crystal; symmetry; system; method; remark; result
gaseous ReO3Cl; -; name: chlorotrioxorhenium; r2SCAN-D4//ωB97X-D3(BJ); not checked against measurements; "IE_v 11.96 eV; adiabatic IP 11.75 eV; vertical electron affinity (VEA) 1.28 eV; EA_adiab 1.76 eV; vertical electron detachment energy of the anion 2.35 eV"
β-Si₃N₄(0001) slab covered with 6.0 Cl/nm² and 6.0 NH/nm²; -; etch step (*N)2(*NH)SiCl + H2O(g) → (*N)2(*NH)Si(OH) + HCl(g) (H2O replacing Cl), periodic slab with a lateral area of 1.50 nm²; RPBE//r2SCAN+rVV10; r2SCAN+rVV10 missed its lab check on barriers; "activation barrier relative to the adsorbed reactants 1.79 eV; relative TS energy (separated reactants = 0) 1.84 eV; reverse barrier from the adsorbed products 2.09 eV; overall energy barrier (largest increase from any state to a subsequent one, including desorption) 1.84 eV"
gas-phase dissociative ionization e⁻ + Si(NMe2)2(OMe) → Si(NMe2)2 + OCH3⁺ (rearranged) + 2 e⁻; -; -; r2SCAN-D4//ωB97X-D3(BJ); not checked against measurements; thermodynamic threshold energy at 0 K 10.39 eV
CuAl2; I4/mcm; Mo-O pair (Mo on Al's site and interstitial O), θ phase structure, 96-site supercell, 2.24 Å apart, sharing no host neighbours, O beside 3 Al; r²SCAN; -; nearest O–Al separation 1.85 Å
a-Al₂O₃ (7.2 OH/nm²); -; reaction O-H* + MoO2Br2 → O-MoOBr2(OH)*, lateral cell area: 1.11 nm²; r2SCAN+rVV10; "this method missed its lab check on barriers; includes a surface proton's move; one patch of a glass that a learned potential made; the slab has a lower form"; activation energy from the adsorbed state 1.03 eV
the Σ99 (771)[1-10] symmetric tilt grain boundary in fcc Ag; -; -; RPBE; "not checked against measurements; a lower structure may exist; may depend on the cell's size"; work of separation 1.07 J m-2
the gas-phase dissociative ionization e⁻ + TiCl(NH2) → TiCl + NH2⁺ + 2 e⁻; -; -; PBE0-D3(BJ)//ωB97X-D3(BJ); not checked against measurements; thermodynamic threshold energy at 0 K 15.02 eV
the reaction CH2N* → HCN* + H* on Cu(111); -; -; harmonic transition-state theory on RPBE//rev-vdW-DF2; -; "log10 k_fwd (s⁻¹) at 200 °C 2.8; log10 k_fwd (s⁻¹) at 300 °C 4.7; log10 k_fwd (s⁻¹) at 400 °C 6.1; log10 of the backward rate constant in site⁻¹ s⁻¹ at 300 °C and unit coverages 6.3"